{"formula": "rhombohedral SrAlInSnO₆", "sg": "R3, rhombohedral", "xc": "DFT (PBEsol)", "lowest optical-branch frequency at the BZ center (negative for an imaginary mode) [cm-1]": 103.1, "⟨ε∞⟩": 3.491, "long-wavelength index of refraction (isotropic average)": 1.869, "signed birefringence (nε − nω)": -0.191}